Simulation summary

Calculations on AlN in P6₃mc (wurtzite structure, under a constant hydrostatic tension of 2 GPa, in tension along [0001], other stresses relaxed, stress and strain counted from the hydrostatic state) with r2SCAN yield a volume change at 15% tensile strain of 12.3 %, a volume change at 16.2% tensile strain of 13.6 % and a volume change at 17.5% tensile strain of 15.0 %. With r2SCAN, we obtain for an ordered alloy with B on 1 of 32 Si sites in Si in Fd-3m (neutral Si31B cell of symmetry I-43m, in shear on (111) along [11-2], other stresses relaxed) a volume strain εV under 1.4% applied shear strain of 0.0 %, a volume strain εV under 3.5% applied shear strain of 0.0 %, a volume strain εV under 7% applied shear strain of -0.1 %, a volume strain εV under 10.5% applied shear strain of -0.3 %, a volume strain εV under 14% applied shear strain of -0.5 % and a volume strain εV under 17.5% applied shear strain of -0.9 %.